When Cd3 Mg1 S2 Se4 Zn2 in Cm is calculated with r2SCAN, the harmonic mean of the directional hole effective masses is 0.383 m_e and the ΔE_mix vs. Cm MgZn5S2Se4 and Cm MgCd5S2Se4 is 1.973 meV atom⁻¹. We ran HISS on the (10-10) surface of dititanium nitride (Ti2N) in P-31m (11.8 Å thick) and found that its theoretical band gap E_g is 0.00 eV. When Se_N (next to 1 P) in wurtzite-derived Zn2PN3 (1 of 18 replaced) is calculated with r2SCAN+D3(BJ), the ΔE_sub is 4.13 eV. When Al1 Co3 Ru1 Ti3 in C2221 is calculated with PET-OMat-S (machine-learned potential), the atomic volume is 13.3 Å³/atom. We ran PBEsol on N_O (next to 6 Ba) in Ba3 Ni1 O4 in R-3c (1 of 16 replaced) (remark: doubtful) and found that its theoretical width of the largest electronic gap close to E_F is 0.489 eV. We ran HSE06 on a neutral S-on-Se antisite (site 2 of 4) in Ge6SSe4Te in P3m1 (36-atom cell, from the pure elements) and found that its ΔE_f is 0.11 eV. When La1 Nb1 Si3 in P63/mmc is calculated with PBEsol, the near-Fermi-level density of states (DOS, window half-width ≈ 0.4 eV) is 0.421 states/eV per atom. When a sheet of ordered Cd0.5Hg0.5Te is calculated with r2SCAN, the electron affinity (EA) is 3.86 eV.